First-principles data

According to PBEsol, Ta5Sb2As2 (space group C2/m) has a volume of 19.0 Å³/atom.
According to PBE+D3(BJ), the (11-20) surface of HgZnTe2 (space group R3m) (8.9 Å film) has an ionization energy of 5.01 eV.
At the PBEsol level, the (11-20) BaHfN2 surface (space group R3m) (7.3-Å-thick slab) shows a surface energy of 0.86 J/m2.
When In2O3 (Ia-3) is measured, the formation enthalpy is -930.9 kJ/mol (298 K). According to r²SCAN+D3(BJ), In2O3 (space group C2/m) (remark: doubtful: it includes the strain energy of another functional's geometry) has a formation energy of -1.83 eV/atom.
According to r2SCAN, AlBN2 (space group R3m) (remark: doubtful: it includes the strain energy of another functional's geometry) has a formation energy of -1.17 eV/atom.
According to LDA, ordered PtGe0.5Si0.5 (space group Pmn2_1) has a density of states within about 0.2 eV of the Fermi level of 0.234 states/eV per atom.
At the PBEsol level, the (100) Ni2Cu5 surface (space group C2/m) (4.1-Å-thick slab) shows a surface energy of 2.11 J/m2.
At the HSE06@PBE level, a sheet of Ge4NF4Cl (space group Cm) (1 layer) (remark: doubtful) shows an electron affinity of 1.88 eV.
At the PBEsol level, Ga2PN (space group P3m1) shows a theoretical band gap of 0.00 eV.
According to PBE, Hf3ScGa2Al2 (space group C2/m) has a formation energy of -0.38 eV/atom.
At the SCAN level, beta-TaNO (space group P21/c) (remark: doubtful: it includes the strain energy of another functional's geometry) shows a formation energy of -2.15 eV/atom.
At the PBE level, the (010) MoP2 surface (space group Cmc2_1) (5.6-Å-thick slab) shows a density of states within about 0.2 eV of the Fermi level of 0.590 states/eV per atom.
According to PBEsol, the point defect S(Se) (next to 3 Nb) in NbMoSe4 (space group P-6m2) (on 1 of 16 sublattice sites) (remark: doubtful: it includes the strain energy of another functional's geometry) has a substitution energy of -0.46 eV.
At the PBE level, a (110)-oriented film of HgTe (t ≈ 14 Å, outermost Te atoms replaced with Se) shows an ionization energy of 5.13 eV.
At the PBE level, the point defect F(i)^0 in ordered Ge0.5Si0.5O2 (space group Cmmm) (24-atom simulation cell) shows a net spin moment of the cell of 1 μB and a largest spin moment on one atom of 0.406 μB.
At the optB88-vdW level, the (001) CrB-type ScSi surface (12.7-Å-thick slab) shows a work function of 3.98 eV.
According to r2SCAN, the (001) tetragonal scheelite BiVO4 surface (11.6-Å-thick slab) has an electron affinity of 5.12 eV.
At the MACE-MPA-0 (machine-learned potential) level, a two-dimensional (2D) nanosheet of SnPtSe4 (space group C2/m) (layer number N = 1) (remark: doubtful: it includes the strain energy of another functional's geometry) shows a formation energy of -0.35 eV/atom.
According to PBE, ScNbSi2 (space group Pmn21) (remark: doubtful) has a shear modulus (Hill average) of 94.25 GPa, a Young's modulus (Hill average) of 230.4 GPa, a Poisson's ratio (Hill average) of 0.222, a longitudinal speed of sound in a polycrystal of 7.366 km/s, a transverse speed of sound in a polycrystal of 4.403 km/s and an elastic Debye temperature of 569.0 K.
At the PET-OMat-S (machine-learned potential) level, MoCoNiCu (space group I-4m2) shows a bulk modulus of 213 GPa.
At the HSEsol level, a two-dimensional (2D) nanosheet of HfTiAs2Br2 (space group Pm) (2-layer) shows a theoretical smallest direct gap of 1.117 eV.
According to PBE, PbSiGe2 (space group R3m) has a density of states within about 0.2 eV of the Fermi level of 0.163 states/eV per atom and a mean Fermi velocity of 6.118 10⁵ m/s.
According to r2SCAN, SnSi7 (space group Pm) has a theoretical widest gap near the Fermi level of 0.332 eV and a theoretical gap between filled and empty levels of 0.332 eV.
At the r2SCAN level, the (0001) ilmenite NiTiO3 surface (9.2-Å-thick slab) shows a largest spin moment on one atom of 1.627 μB.
At the r²SCAN+D3(BJ) level, a sheet of SnSSe (space group P21/m) (3 layers) shows an ionization energy of 6.32 eV.
At the PBEsol level, a neutral Zn vacancy (site 2 of 2) in CdZnS2 (space group P3m1) (32-atom cell) shows a mean outward shift of the defect site's first shell of neighbours of 0.015 Å and a largest shift of a host atom of 0.072 Å.
At the PBEsol level, Pb4HfZrTi2O12 (space group I4mm) shows a volume of 13.3 Å³/atom.
According to SevenNet-l3i5 (machine-learned potential), the (100) Th2S3-type Ti2O3 surface (7.8-Å-thick slab) has a surface energy of 0.72 J/m2.
At the PBEsol level, Ti3NbCN3 (space group R3m) shows a density of states within about 0.4 eV of the Fermi level of 0.390 states/eV per atom.
Measurements on SiO2 (amorphous) find a mean surface energy of 0.259 J/m² (296 K, surface in air, HF solution calorimetry). According to PBE, a (100)-oriented surface of stishovite (SiO2) (space group P4_2/mnm) (6.4-Å-thick slab) has a surface energy of 0.98 J/m2.
According to LDA, WMoSeTe3 (space group Pm) (remark: doubtful: it includes the strain energy of another functional's geometry) has a formation energy of -0.30 eV/atom.
At the PBEsol level, the (0001) α-Bi surface (7.8-Å-thick slab) shows a density of states within about 0.2 eV of the Fermi level of 0.153 states/eV per atom.